Relaxed structures from a DFT study of an Al vacancy near the interface of Al2O3 on Al0.25Ga0.75N(0001)

They can include metastable forms and reference structures, such as a clean host or a free molecule. Learned potentials proposed many of the starting structures, and made any amorphous part.

A periodic cell (Al70Ga56H4N75O79, charge +1, net moment 2 μB), relaxed in r2SCAN:
284
Lattice="11.4785 0 0 -0.4415 11.47 0 -0.3357 -0.4538 23.5157" pbc="T T T"
N 3.491 0.891 0.013
N 5.58 3.185 0.03
N 8.721 2.403 0.145
N 2.529 4.008 0.11
N 10.945 4.799 0.106
N 7.842 5.499 0.065
N 0.802 10.094 0.063
N 0.348 1.688 0.177
N 4.714 6.29 0.194
N 6.925 8.593 0.181
N 6.541 0.167 0.297
N 1.732 7.081 0.262
N 10.04 7.846 0.324
N 3.948 9.331 0.253
N 9.113 10.924 0.326
Al 5.184 1.465 0.697
Ga 2.172 2.19 0.688
Ga 10.47 3.012 0.736
Ga 7.348 3.724 0.675
Ga 2.566 10.626 0.733
Ga 4.322 4.465 0.752
Ga 1.215 5.256 0.789
Ga 9.568 6.002 0.801
Ga 6.539 6.765 0.771
Al 3.484 7.567 0.822
Ga 0.354 8.349 0.835
Al 5.675 9.842 0.837
Ga 10.953 11.347 0.787
Al 8.284 0.724 0.87
Ga 8.669 9.094 0.893
N 5.183 1.398 2.642
N 2.138 2.179 2.666
N 10.511 2.972 2.698
N 7.397 3.73 2.682
N 4.311 4.487 2.72
N 1.233 5.306 2.75
N 6.518 6.802 2.734
N 3.39 7.551 2.712
N 5.67 9.899 2.726
N 2.558 10.674 2.734
N 10.948 11.38 2.737
N 8.24 0.686 2.754
N 9.609 6.016 2.76
N 0.396 8.306 2.782
N 8.728 9.094 2.814
Al 6.503 0.188 3.321
Al 3.447 0.958 3.252
Ga 0.361 1.704 3.338
Ga 8.732 2.48 3.343
Ga 5.64 3.196 3.303
Ga 2.541 3.979 3.324
Ga 7.828 5.505 3.348
Ga 4.749 6.28 3.337
Ga 3.876 9.359 3.279
Ga 10.944 4.748 3.369
Al 1.679 7.043 3.36
Ga 10.069 7.806 3.37
Ga 6.954 8.581 3.393
Ga 0.814 10.12 3.35
Ga 9.163 10.896 3.38
N 3.461 1.179 5.148
N 6.52 0.179 5.233
N 4.045 9.178 5.198
N 0.3 1.73 5.309
N 8.779 2.478 5.309
N 5.652 3.217 5.271
N 2.535 3.984 5.287
N 10.92 4.705 5.337
N 7.807 5.543 5.307
N 4.797 6.294 5.303
N 1.659 7.026 5.269
N 10.029 7.826 5.329
N 0.577 10.058 5.27
N 9.159 10.844 5.342
N 7.006 8.556 5.351
Ga 8.282 0.692 5.926
Ga 5.215 1.435 5.921
Al 10.491 2.966 5.949
Ga 7.419 3.738 5.916
Ga 4.317 4.49 5.886
Ga 9.595 6.015 5.92
Al 6.529 6.803 5.906
Ga 3.409 7.517 5.937
Al 8.745 9.084 5.931
Ga 5.687 9.882 5.933
Ga 11.35 -0.036 5.991
Ga 2.051 2.221 5.969
Ga 1.206 5.248 5.953
Ga 0.337 8.27 5.964
N 4.266 4.486 7.829
N 6.531 6.805 7.795
N 8.756 9.096 7.828
N -0.073 -0.045 7.933
N 8.275 0.706 7.886
N 5.158 1.441 7.857
N 2.046 2.233 7.931
N 10.494 2.902 7.861
N 7.436 3.697 7.87
N 1.246 5.226 7.928
N 9.612 6.006 7.863
N 3.428 7.606 7.872
N 0.34 8.303 7.898
N 5.59 9.873 7.865
N 2.551 10.594 8.124
Ga 5.63 3.237 8.448
Ga 4.764 6.282 8.422
Ga 6.971 8.607 8.45
Ga 6.498 0.191 8.522
Ga 3.398 0.97 8.535
Al 8.744 2.447 8.472
Al 2.568 3.977 8.491
Ga 10.9 4.717 8.516
Ga 7.836 5.519 8.475
Ga 1.674 7.046 8.53
Ga 10.044 7.78 8.521
Al 3.898 9.326 8.492
Ga 9.175 10.883 8.516
Al 0.319 1.692 8.567
Ga 0.739 10.076 8.572
N 4.765 6.276 10.337
N 8.774 2.463 10.354
N 5.602 3.268 10.38
N 2.651 3.981 10.396
N 7.808 5.534 10.421
N 6.936 8.696 10.379
N 3.86 9.404 10.383
N 6.456 0.204 10.475
N 3.365 0.9 10.501
N 0.299 1.682 10.508
N 10.872 4.695 10.484
N 1.688 7.029 10.493
N 10.056 7.755 10.462
N 0.831 10.04 10.528
N 9.206 10.882 10.457
Ga 7.404 3.714 10.928
Ga 1.23 5.198 10.904
Al 4.382 4.559 10.997
Ga 6.5 6.861 10.972
Ga 3.49 7.585 10.995
Ga 8.744 9.104 11.017
Al 5.601 9.907 11.01
Ga 8.276 0.685 11.082
Ga 5.126 1.517 11.052
Ga 2.077 2.236 11.091
Al 10.453 2.931 11.061
Al 2.547 10.598 11.118
Ga -0.075 -0.179 11.212
Ga 9.535 6.005 11.188
Ga 0.329 8.247 11.17
H 8.304 0.682 12.614
O 1.171 4.995 12.728
O 6.599 7.344 12.732
O 5.333 9.906 12.742
O 7.338 3.362 12.757
O 4.75 4.766 12.751
O 3.873 7.472 12.79
O 9.068 8.955 12.833
O 4.732 2.029 12.86
O 10.405 2.978 12.881
O 2.587 10.779 12.909
O 1.867 2.431 13
O 9.003 6.102 13.014
O -0.251 10.727 13.002
O 0.234 7.871 13.059
Al 5.694 3.391 13.638
Al 8.157 7.641 13.571
Al 0.506 3.577 13.687
Al 5.322 8.29 13.712
Al 8.76 2.848 13.763
Al 3.993 6.024 13.816
Al 0.843 6.373 13.799
Al 4.161 10.738 13.846
Al 3.315 2.176 14.001
Al 10.572 9.183 13.971
Al 1.142 11.155 14.197
O 8.693 1.275 14.628
O -0.358 5.335 14.596
O 2.411 6.168 14.665
O 5.552 0.4 14.823
O 4.145 3.556 14.844
Al 9.339 5.697 14.806
O 6.967 8.56 14.764
O 5.107 6.771 14.926
O 4.24 9.304 14.873
O 3.106 0.685 14.994
O 9.613 7.597 14.989
O 0.444 0.8 15.07
O 6.691 2.913 15.091
O 9.033 3.947 15.065
O 0.75 9.645 15.124
O 9.475 10.191 15.13
Al 10.17 0.444 15.271
Al 7.05 1.085 15.447
O 0.873 3.353 15.414
O 7.53 5.851 15.521
Al 8 9.546 15.858
Al 6.515 7.231 16.021
Al 7.501 4.139 16.189
Al -0.109 4.742 16.341
Al 4.519 0.758 16.362
Al 2.358 6.358 16.433
O 7.268 11.015 16.424
Al 0.557 1.931 16.562
Al 4.351 3.873 16.59
Al 4.033 9.034 16.565
O 2.519 8.105 16.744
O 10.313 1.284 16.791
O 9.751 5.691 16.819
Al 0.994 9.117 16.779
O 0.736 6.155 16.873
Al 9.656 7.474 16.913
O 6.151 1.348 17.046
O 7.992 8.166 16.986
O 3.814 2.274 17.124
O 5.931 4.434 17.228
O 5.315 7.95 17.227
O 3.266 5.119 17.3
O 10.811 8.784 17.302
O 3.955 10.666 17.303
O -0.205 3.414 17.558
O 8.487 3.706 17.674
Al 7.16 0.3 17.946
O 1.52 1.331 18.001
Al 9.609 2.389 17.96
O 1.573 9.813 18.366
Al 9.078 5.252 18.561
O 8.485 1.115 18.663
Al 3.257 2.235 18.803
O 9.729 7.119 18.866
Al 5.068 7.584 18.947
Al 10.277 9.213 18.974
Al 1.521 -0.081 19.104
Al 5.889 4.55 19.051
O 5.9 10.71 19.096
O 2.103 3.595 19.218
Al 2.923 5.225 19.244
O 8.682 10.023 19.211
Al 4.086 10.575 19.218
O -0.632 10.926 19.182
Al 0.276 3.364 19.341
O 4.647 5.923 19.312
O 3.745 8.734 19.271
O 1.684 6.567 19.356
O 3.4 0.531 19.477
O 10.558 2.063 19.487
O 4.785 3.193 19.522
O 10.639 4.844 19.508
Al 1.946 8.37 19.524
Al 9.847 0.394 19.566
O 7.526 5.131 19.572
Al -0.18 6.578 19.694
Al 7.107 9.604 19.72
O 6.499 8.009 19.806
O 0.119 8.436 19.955
O 1.58 -0.342 21.022
O 6.704 1.983 21.215
O 0.54 3.522 21.222
O 3.036 5.047 21.172
O 3.985 10.534 21.195
O 9.292 0.527 21.293
O 2.046 8.588 21.348
O 3.402 2.207 21.43
Al 5.221 2.851 21.399
O 5.791 4.674 21.415
Al 3.182 0.381 21.535
O 8.924 3.765 21.468
Al 7.586 5.047 21.503
O 10.822 6.293 21.461
O 7.229 9.676 21.494
O 8.018 6.841 21.603
O 4.822 7.56 21.599
O 10.019 9.198 21.624
Al 0.469 9.517 21.618
Al 2.234 3.559 21.739
Al 10.584 4.467 21.697
Al 6.625 7.99 21.747
Al 8.326 2.036 21.758
Al 4.467 5.812 21.837
Al 3.67 8.923 21.894
Al 9.626 7.46 22.01
Al 8.741 10.394 22.021
H -0.003 1.212 22.671
H 6.242 -0.306 22.786
H 1.356 6.646 22.757

A periodic cell (Al70Ga56H4N75O79, charge -1), relaxed in r2SCAN:
284
Lattice="11.4785 0 0 -0.4415 11.47 0 -0.3357 -0.4538 23.5157" pbc="T T T"
N 3.494 0.889 0.004
N 5.579 3.186 0.02
N 8.724 2.402 0.148
N 2.531 4.007 0.113
N 10.95 4.799 0.117
N 7.846 5.5 0.063
N 0.803 10.094 0.054
N 0.351 1.686 0.18
N 4.714 6.292 0.198
N 6.926 8.595 0.178
N 3.952 9.331 0.247
N 6.545 0.168 0.292
N 1.735 7.083 0.265
N 10.043 7.848 0.324
N 9.117 10.923 0.326
Al 5.183 1.461 0.713
Ga 2.176 2.183 0.711
Ga 7.35 3.724 0.692
Ga 10.476 3.008 0.755
Ga 4.322 4.466 0.771
Ga 1.223 5.259 0.811
Ga 9.572 6.006 0.818
Ga 6.539 6.768 0.787
Al 3.485 7.574 0.842
Ga 2.567 10.627 0.762
Ga 10.961 11.343 0.809
Al 8.287 0.722 0.882
Ga 0.36 8.357 0.856
Ga 8.67 9.095 0.908
Al 5.671 9.843 0.852
N 5.189 1.398 2.638
N 2.142 2.176 2.667
N 10.514 2.973 2.705
N 7.396 3.732 2.684
N 4.314 4.488 2.725
N 6.519 6.806 2.738
N 3.39 7.551 2.715
N 5.674 9.904 2.725
N 2.559 10.673 2.716
N 10.955 11.377 2.742
N 8.247 0.688 2.757
N 1.237 5.303 2.759
N 9.61 6.02 2.767
N 0.399 8.307 2.785
N 8.729 9.095 2.819
Al 6.504 0.189 3.335
Al 3.453 0.949 3.323
Ga 5.635 3.188 3.327
Ga 2.545 3.967 3.35
Ga 0.37 1.698 3.357
Ga 8.733 2.479 3.357
Ga 10.949 4.749 3.385
Ga 7.827 5.509 3.363
Ga 4.743 6.288 3.36
Al 1.682 7.048 3.377
Ga 10.078 7.816 3.393
Ga 6.948 8.592 3.415
Ga 3.872 9.37 3.352
Ga 0.833 10.125 3.43
Ga 9.175 10.897 3.403
N 6.525 0.188 5.237
N 3.466 1.147 5.152
N 4.009 9.23 5.221
N 0.306 1.729 5.314
N 8.785 2.483 5.317
N 5.667 3.228 5.283
N 2.529 3.994 5.301
N 10.921 4.705 5.346
N 7.808 5.548 5.315
N 4.795 6.291 5.315
N 1.657 7.032 5.277
N 10.021 7.822 5.342
N 0.622 10.067 5.302
N 7.013 8.561 5.362
N 9.154 10.853 5.354
Ga 8.275 0.69 5.93
Ga 5.159 1.42 5.902
Ga 2.099 2.169 5.947
Ga 7.419 3.739 5.922
Ga 4.314 4.489 5.888
Ga 9.599 6.022 5.925
Al 6.524 6.812 5.909
Ga 3.415 7.589 5.923
Al 8.747 9.093 5.937
Ga 5.628 9.882 5.92
Ga -0.08 -0.071 5.981
Al 10.505 2.958 5.951
Ga 1.214 5.261 5.957
Ga 0.352 8.329 5.957
N 4.266 4.488 7.835
N 6.529 6.807 7.801
N 8.752 9.099 7.837
N -0.079 -0.044 7.937
N 8.274 0.71 7.893
N 5.157 1.445 7.857
N 2.047 2.233 7.929
N 10.493 2.905 7.867
N 7.437 3.7 7.879
N 1.245 5.227 7.937
N 9.611 6.008 7.871
N 3.427 7.611 7.877
N 0.335 8.304 7.904
N 5.586 9.875 7.87
N 2.54 10.595 8.07
Ga 5.623 3.229 8.437
Ga 4.752 6.293 8.411
Ga 6.958 8.619 8.438
Ga 6.488 0.191 8.503
Ga 3.382 0.911 8.488
Al 0.328 1.688 8.547
Al 8.745 2.448 8.468
Al 2.567 3.966 8.478
Ga 10.903 4.718 8.508
Ga 7.833 5.522 8.469
Ga 1.675 7.056 8.515
Ga 10.051 7.789 8.512
Al 3.849 9.373 8.464
Ga 0.793 10.095 8.536
Ga 9.184 10.889 8.505
N 4.766 6.274 10.336
N 8.774 2.466 10.356
N 5.604 3.27 10.382
N 2.65 3.983 10.395
N 7.808 5.534 10.423
N 6.939 8.693 10.38
N 3.868 9.395 10.39
N 6.456 0.203 10.473
N 3.367 0.906 10.5
N 0.299 1.683 10.504
N 10.872 4.695 10.486
N 1.689 7.027 10.496
N 10.054 7.753 10.464
N 0.822 10.036 10.534
N 9.202 10.885 10.459
Ga 7.402 3.714 10.918
Ga 1.232 5.199 10.891
Ga 5.118 1.513 11.029
Al 10.456 2.929 11.048
Al 4.381 4.56 10.984
Ga 6.499 6.863 10.957
Ga 3.494 7.592 10.979
Ga 8.744 9.105 11.002
Al 5.596 9.902 10.993
Ga 8.27 0.684 11.069
Ga 2.084 2.229 11.064
Al 2.548 10.599 11.082
Ga -0.07 -0.184 11.191
Ga 9.535 6.005 11.174
Ga 0.332 8.255 11.151
H 8.3 0.704 12.604
O 4.741 4.761 12.75
O 1.16 4.989 12.727
O 6.596 7.33 12.731
O 5.35 9.896 12.739
O 7.343 3.374 12.759
O 3.87 7.466 12.788
O 9.062 8.96 12.831
O 4.745 2.025 12.862
O 10.41 2.974 12.879
O 2.592 10.786 12.904
O 1.874 2.426 12.996
O 9.003 6.104 13.014
O -0.26 10.736 13.008
O 0.227 7.877 13.063
Al 5.696 3.392 13.625
Al 8.155 7.641 13.556
Al 8.766 2.848 13.75
Al 0.522 3.556 13.668
Al 5.319 8.279 13.696
Al 3.985 6.02 13.809
Al 0.834 6.373 13.786
Al 4.17 10.724 13.823
Al 10.571 9.194 13.947
Al 3.326 2.171 13.987
Al 1.146 11.16 14.181
O 8.69 1.279 14.631
O -0.365 5.359 14.609
O 2.401 6.167 14.662
O 5.545 0.389 14.82
O 4.142 3.552 14.846
Al 9.332 5.701 14.799
O 6.963 8.552 14.76
O 5.1 6.761 14.926
O 4.239 9.297 14.866
O 3.097 0.701 15.004
O 9.594 7.598 14.995
O 0.443 0.807 15.06
O 6.682 2.909 15.092
O 9.029 3.947 15.06
O 0.759 9.659 15.128
O 9.477 10.19 15.128
Al 10.172 0.443 15.257
Al 7.042 1.082 15.436
O 0.861 3.357 15.405
O 7.523 5.844 15.53
Al 8.002 9.538 15.847
Al 6.508 7.227 16.013
Al 7.499 4.132 16.187
Al -0.116 4.74 16.334
Al 4.507 0.755 16.354
Al 2.351 6.351 16.43
O 7.264 11.005 16.413
Al 0.557 1.927 16.553
Al 4.353 3.868 16.589
Al 4.028 9.028 16.557
O 2.512 8.1 16.739
O 10.312 1.275 16.783
O 9.745 5.692 16.824
Al 0.993 9.123 16.776
O 0.739 6.135 16.898
Al 9.648 7.475 16.91
O 6.148 1.338 17.04
O 7.985 8.166 16.987
O 3.817 2.273 17.135
O 5.933 4.423 17.236
O 5.311 7.947 17.222
O 3.271 5.119 17.294
O 10.811 8.78 17.3
O 3.951 10.661 17.296
O -0.21 3.406 17.55
O 8.489 3.699 17.67
Al 7.161 0.29 17.934
O 1.508 1.321 17.99
Al 9.613 2.383 17.952
O 1.572 9.812 18.364
Al 9.079 5.248 18.558
O 8.485 1.108 18.652
Al 3.278 2.241 18.82
O 9.726 7.128 18.866
Al 5.068 7.583 18.945
Al 10.273 9.202 18.979
Al 1.519 -0.081 19.101
Al 5.892 4.548 19.061
O 5.899 10.706 19.089
O 2.104 3.594 19.204
Al 2.926 5.222 19.244
O 8.677 10.021 19.195
Al 4.082 10.572 19.215
O -0.634 10.919 19.183
Al 0.275 3.367 19.335
O 4.649 5.921 19.302
O 3.743 8.732 19.257
O 1.691 6.564 19.361
O 3.401 0.529 19.465
O 10.558 2.061 19.483
O 4.79 3.193 19.53
O 10.645 4.848 19.484
Al 1.947 8.368 19.525
Al 9.844 0.389 19.562
O 7.532 5.128 19.572
Al -0.18 6.575 19.69
Al 7.108 9.601 19.719
O 6.499 8.007 19.8
O 0.123 8.429 19.95
O 1.582 -0.341 21.014
O 6.714 1.996 21.207
O 0.543 3.532 21.214
O 3.044 5.039 21.169
O 3.982 10.53 21.183
O 9.287 0.524 21.287
O 2.05 8.592 21.341
O 3.397 2.206 21.417
Al 5.226 2.853 21.428
O 5.794 4.682 21.41
O 8.934 3.767 21.467
Al 7.591 5.048 21.518
O 10.815 6.286 21.454
O 7.233 9.675 21.488
Al 3.18 0.378 21.551
O 8.02 6.843 21.598
O 4.821 7.559 21.587
O 10.016 9.196 21.608
Al 0.474 9.52 21.629
Al 10.59 4.465 21.725
Al 8.33 2.037 21.77
Al 2.235 3.559 21.755
Al 6.625 7.991 21.756
Al 4.467 5.813 21.852
Al 3.67 8.924 21.905
Al 9.628 7.459 22.016
Al 8.743 10.393 22.029
H -0.001 1.208 22.674
H 6.247 -0.305 22.783
H 1.359 6.646 22.76

A periodic cell (Al70Ga56H4N75O79, charge +1), relaxed in r2SCAN:
284
Lattice="11.4785 0 0 -0.4415 11.47 0 -0.3357 -0.4538 23.5157" pbc="T T T"
N 3.518 0.874 0.039
N 5.604 3.174 0.037
N 2.55 3.998 0.12
N 10.974 4.791 0.119
N 7.873 5.492 0.069
N 0.849 10.094 0.106
N 0.377 1.668 0.222
N 8.749 2.394 0.156
N 4.734 6.287 0.211
N 6.955 8.589 0.192
N 6.571 0.156 0.324
N 1.759 7.09 0.313
N 3.98 9.324 0.263
N 10.082 7.844 0.351
N 9.16 10.922 0.358
Al 5.207 1.455 0.725
Ga 2.205 2.176 0.721
Ga 7.373 3.716 0.682
Ga 10.5 3.003 0.752
Ga 4.346 4.455 0.759
Ga 1.244 5.253 0.805
Ga 9.599 5.997 0.812
Ga 6.568 6.756 0.772
Ga 2.619 10.612 0.803
Al 8.317 0.717 0.889
Al 3.52 7.576 0.857
Ga 0.388 8.368 0.891
Ga 8.699 9.09 0.906
Al 5.696 9.827 0.859
Ga 11.003 11.326 0.852
N 5.208 1.387 2.661
N 2.168 2.163 2.69
N 10.538 2.966 2.714
N 7.424 3.721 2.686
N 4.336 4.474 2.721
N 6.554 6.787 2.729
N 8.277 0.673 2.773
N 1.26 5.313 2.764
N 9.643 6.021 2.773
N 3.435 7.552 2.753
N 8.765 9.09 2.826
N 5.707 9.876 2.75
N 2.648 10.636 2.811
N -0.459 11.343 2.828
N 0.438 8.344 2.859
Al 6.526 0.177 3.325
Ga 5.662 3.182 3.315
Ga 2.566 3.969 3.334
Ga 7.86 5.493 3.347
Ga 4.788 6.256 3.333
Al 3.48 0.945 3.359
Ga 0.393 1.703 3.363
Ga 8.755 2.473 3.353
Ga 10.974 4.746 3.377
Al 1.714 7.048 3.376
Ga 10.103 7.812 3.386
Ga 6.997 8.559 3.392
Ga 9.201 10.885 3.403
Ga 3.962 9.319 3.457
Ga 0.928 10.133 3.475
N 6.499 0.138 5.225
N 3.422 1.067 5.206
N 0.308 1.731 5.328
N 8.785 2.463 5.318
N 5.668 3.213 5.276
N 2.536 4.013 5.288
N 10.942 4.72 5.345
N 7.835 5.539 5.305
N 4.824 6.291 5.291
N 1.707 7.087 5.278
N 10.067 7.861 5.346
N 7.022 8.54 5.343
N 9.201 10.835 5.362
N 0.994 10.216 5.619
Ga 3.515 7.633 5.831
Ga 5.573 9.795 5.811
Ga 8.264 0.666 5.915
Ga 5.149 1.411 5.868
Ga 2.103 2.208 5.921
Ga 7.42 3.728 5.91
Ga 4.323 4.489 5.869
Ga 1.24 5.27 5.946
Ga 9.611 6.023 5.919
Al 6.549 6.789 5.891
Al 8.739 9.09 5.941
Ga 11.345 -0.006 6.046
Al 10.497 2.973 5.952
Ga 0.352 8.252 6.005
N 2.232 10.41 6.192
N 2.315 10.525 7.581
N 5.109 1.428 7.826
N 4.241 4.491 7.814
N 6.509 6.801 7.778
N 3.403 7.633 7.796
N 8.712 9.102 7.833
N 5.508 9.87 7.774
N 8.231 0.706 7.872
N 2.003 2.236 7.911
N 10.464 2.914 7.863
N 7.408 3.693 7.866
N 1.226 5.235 7.92
N 9.584 6.007 7.86
N 0.289 8.291 7.917
N 11.327 -0.021 7.973
Ga 5.598 3.233 8.421
Ga 4.734 6.296 8.381
Ga 6.908 8.615 8.408
Al 3.812 9.361 8.382
Ga 6.449 0.181 8.459
Ga 3.35 0.988 8.454
Al 8.713 2.446 8.464
Al 2.545 3.98 8.47
Ga 10.877 4.726 8.51
Ga 7.807 5.515 8.465
Ga 1.66 7.05 8.502
Ga 9.987 7.775 8.528
Ga 9.107 10.89 8.531
Al 0.281 1.712 8.571
Ga 0.634 10.081 8.566
N 8.742 2.46 10.348
N 4.726 6.286 10.303
N 6.878 8.709 10.342
N 3.784 9.438 10.275
N 6.41 0.2 10.415
N 3.317 0.873 10.41
N 5.567 3.268 10.356
N 2.623 3.978 10.376
N 7.774 5.539 10.412
N 0.264 1.687 10.506
N 10.843 4.701 10.478
N 1.662 7.035 10.465
N 10.011 7.76 10.462
N 0.791 10.048 10.492
N 9.157 10.887 10.469
Ga 7.37 3.714 10.91
Ga 1.206 5.201 10.886
Ga 6.462 6.871 10.944
Ga 3.46 7.609 10.946
Ga 5.084 1.508 10.994
Al 4.352 4.565 10.973
Ga 8.688 9.108 11.012
Al 5.535 9.918 10.953
Ga 8.214 0.686 11.071
Ga 2.047 2.232 11.06
Al 10.419 2.936 11.056
Ga 0.295 8.247 11.148
Al 2.5 10.6 11.085
Ga -0.117 -0.175 11.206
Ga 9.501 6.005 11.184
H 8.171 0.672 12.602
O 7.316 3.37 12.739
O 4.723 4.766 12.731
O 1.159 4.993 12.71
O 6.579 7.367 12.703
O 3.858 7.498 12.744
O 5.27 9.924 12.689
O 4.707 2.009 12.814
O 9.042 8.954 12.823
O 10.382 2.982 12.873
O 2.553 10.782 12.868
O 1.854 2.421 12.975
O 8.98 6.101 13.01
O 0.218 7.867 13.035
O -0.274 10.717 12.988
Al 5.675 3.374 13.617
Al 8.133 7.638 13.557
Al 0.492 3.575 13.67
Al 5.303 8.321 13.681
Al 8.732 2.858 13.759
Al 3.985 6.053 13.774
Al 0.835 6.373 13.783
Al 4.124 10.772 13.832
Al 3.302 2.157 13.973
Al 10.552 9.17 13.961
Al 1.125 11.135 14.174
O 8.701 1.274 14.607
O -0.364 5.336 14.582
O 2.41 6.175 14.637
O 6.957 8.571 14.746
O 5.564 0.405 14.806
O 4.152 3.513 14.827
Al 9.335 5.705 14.801
O 5.095 6.794 14.893
O 4.23 9.326 14.852
O 3.129 0.646 14.952
O 9.611 7.603 14.978
O 0.456 0.793 15.062
O 6.704 2.909 15.066
O 9.028 3.954 15.059
O 0.746 9.63 15.108
O 9.475 10.193 15.119
Al 10.177 0.446 15.255
Al 7.062 1.082 15.433
O 0.87 3.349 15.394
O 7.519 5.856 15.511
Al 8.002 9.546 15.845
Al 6.505 7.238 16
Al 7.502 4.139 16.18
Al -0.105 4.743 16.328
Al 4.54 0.753 16.353
Al 2.369 6.357 16.411
O 7.276 11.016 16.416
Al 4.039 9.038 16.547
Al 0.563 1.929 16.556
Al 4.353 3.86 16.573
O 2.529 8.105 16.724
O 10.316 1.291 16.773
O 9.753 5.695 16.807
O 0.746 6.158 16.85
Al 1 9.109 16.768
Al 9.656 7.478 16.912
O 6.169 1.351 17.036
O 7.991 8.166 16.971
O 3.821 2.26 17.115
O 5.934 4.418 17.216
O 5.316 7.95 17.215
O 3.275 5.114 17.276
O 10.815 8.786 17.296
O 3.973 10.665 17.298
O -0.19 3.416 17.549
O 8.496 3.706 17.666
Al 7.173 0.299 17.94
O 1.527 1.324 17.991
Al 9.618 2.388 17.955
O 1.581 9.804 18.36
Al 9.091 5.251 18.556
O 8.501 1.107 18.661
Al 3.277 2.23 18.801
O 9.738 7.114 18.858
Al 5.084 7.587 18.942
Al 5.901 4.543 19.041
Al 10.3 9.218 18.973
Al 1.542 -0.084 19.102
O 5.917 10.712 19.099
O 2.122 3.591 19.209
Al 2.938 5.224 19.241
O 8.704 10.019 19.22
Al 4.101 10.571 19.22
O -0.612 10.93 19.186
Al 0.292 3.366 19.335
O 4.663 5.92 19.295
O 3.756 8.732 19.272
O 1.697 6.563 19.35
O 3.41 0.524 19.472
O 10.57 2.066 19.481
O 4.804 3.185 19.523
O 10.655 4.844 19.499
Al 1.957 8.366 19.529
Al 9.865 0.394 19.571
O 7.537 5.127 19.572
Al -0.17 6.576 19.696
Al 7.128 9.613 19.736
O 6.51 8.019 19.812
O 0.131 8.43 19.957
O 1.6 -0.349 21.034
O 6.732 1.986 21.22
O 0.562 3.521 21.219
O 3.058 5.039 21.174
O 4.001 10.528 21.201
O 9.32 0.524 21.303
O 3.423 2.196 21.44
Al 5.244 2.845 21.41
O 5.808 4.673 21.425
O 2.062 8.578 21.358
O 8.949 3.764 21.473
Al 7.607 5.044 21.505
O 10.843 6.285 21.467
O 7.269 9.674 21.511
Al 3.199 0.37 21.561
O 8.049 6.842 21.612
O 4.844 7.554 21.608
Al 2.255 3.552 21.75
Al 10.609 4.461 21.71
O 10.06 9.197 21.658
Al 0.499 9.518 21.65
Al 8.352 2.033 21.77
Al 6.65 7.989 21.755
Al 4.484 5.808 21.854
Al 3.688 8.917 21.907
Al 9.66 7.456 22.033
Al 8.782 10.396 22.046
H 0.021 1.166 22.717
H 6.268 -0.319 22.813
H 1.379 6.674 22.807
